| Formula | Space group | Case | Theory | Result |
|---|---|---|---|---|
| indium gallium zinc oxide | R3m | B(In) defect, ordered model, charge +3, 1 unpaired electron, B relaxed off the site | r²SCAN | interatomic distance between B and the 4th nearest of the oxygen atoms neighboring it or its starting position 1.54 Å; k_stretch(B–O) for the 4th closest O to B among those adjacent to it or to its initial site 6.2 eV/Å²; interatomic distance between B and the 5th nearest of the oxygen atoms neighboring it or its starting position 2.48 Å; k_stretch(B–O) for the 5th closest O to B among those adjacent to it or to its initial site 2.7 eV/Å²; interatomic distance between B and the 6th nearest of the oxygen atoms neighboring it or its starting position 3.00 Å; k_stretch(B–O) for the 6th closest O to B among those adjacent to it or to its initial site 0.3 eV/Å² |
| alpha-Ga2O3 | R-3c | B on Ga's site, charge +4, B relaxed off the site | r²SCAN | d(B–O) for the nearest O atom among the neighbours of B and of its original site 1.39 Å; boron–oxygen separation (2nd closest O atom neighbouring B or its initial position) 1.45 Å; B–O distance for the 3rd nearest O atom among the neighbors of B and of its initial site 1.46 Å; interatomic distance between B and the 4th nearest of the oxygen atoms neighboring it or its starting position 1.66 Å; d(B–Ga) for the nearest Ga atom among the neighbours of B and of its original site 2.42 Å; interatomic distance between B and the 5th nearest of the oxygen atoms neighboring it or its starting position 2.47 Å |